Computed values

At the PBEsol level, Ag5Te2Se (C2/c) (+2.4% biaxial strain in the (001) plane) shows an energy relative to the unstrained cell of 5.687 meV/atom and a mean in-plane stress, positive in tension of 1.497 GPa.
At the BEEF-vdW level, MgHg<sub>4</sub>S<sub>2</sub>Se<sub>3</sub> (R3m) (under biaxial strain of -2.25% in the (0001) plane) shows an energy relative to the unstrained cell of 6.843 meV/atom and a mean in-plane stress, positive in tension of -1.663 GPa.
At the r2SCAN+D3(BJ) level, C<sub>2</sub>H<sub>8</sub>ClN<sub>5</sub>O (P-1) (-1.5% [001] uniaxial strain) shows an energy relative to the unstrained cell of 0.269 meV/atom and a uniaxial stress, positive in tension of -0.620 GPa.
At the PBEsol level, PbGe3SSe3 (Cm) (-1.5% uniaxial strain along [010]) shows an energy relative to the unstrained cell of 1.203 meV/atom and a uniaxial stress, positive in tension of -1.112 GPa.
According to GFN1-xTB (tight binding), In3PAs2 (Imm2) (-1.6% biaxial strain in the (001) plane) has an energy relative to the unstrained cell of 2.492 meV/atom and a mean in-plane stress, positive in tension of -0.920 GPa.
According to PBEsol, alpha-tungsten trioxide (P4/ncc) (+0.75% [001] uniaxial strain) (remark: doubtful: the reference from which the result counts may be unsound) has an energy relative to the unstrained cell of -0.938 meV/atom.
According to rigid-ion Morse (force field), K2NiF4-type calcium orthogermanate (+1.5% biaxial (001) strain at constant perpendicular cell length) has an energy relative to the unstrained cell of 5.575 meV/atom and a mean in-plane stress, positive in tension of 4.848 GPa.
According to PET-OMAD-S+D3(BJ) (machine-learned potential), VNbO5 (P4/nmm) (+1.5% uniaxial strain along [100], other dimensions held) has an energy relative to the unstrained cell of 1.707 meV/atom and a uniaxial stress, positive in tension of 2.869 GPa.
According to PBEsol, lithium iodate (P6<sub>3</sub>) (+2% [0001] uniaxial strain) has an energy relative to the unstrained cell of 0.612 meV/atom and a uniaxial stress, positive in tension of 1.118 GPa.
According to SevenNet-l3i5 (machine-learned potential), Ta6W (C2/m) (+4.5% biaxial strain in the (010) plane, other dimensions held) has an energy relative to the unstrained cell of 88.48 meV/atom and a mean in-plane stress, positive in tension of 15.80 GPa.
According to PET-MAD-S 1.6 (machine-learned potential), monoclinic Ba<sub>2</sub>BiTaO<sub>6</sub> (+2% [100] uniaxial strain) has an energy relative to the unstrained cell of 3.081 meV/atom and a uniaxial stress, positive in tension of 3.120 GPa.
According to PET-MAD-S 1.6 (machine-learned potential), Zn3Sb2 (C2/m) (-2.4% biaxial strain in the (010) plane) has an energy relative to the unstrained cell of 8.144 meV/atom and a mean in-plane stress, positive in tension of -2.203 GPa.